Calculated properties

* RhIrNiW (#119): PBEsol (remark: without LO-TO splitting) highest zone-center phonon frequency 231 cm⁻¹